First-principles data

1. anatase HfO2 (I41/amd), (110) surface, 5.7 Å film: PBE specific surface energy 1.50 J/m²